First-principles data

compound  space group  method  minimum Pd–Sn interatomic distance [Å]  minimum Pd–Ag interatomic distance [Å]  nearest-neighbour Pd–Pd distance [Å]
Pd4AgSn  C2/m  DFT-r2SCAN  2.78  2.81  2.81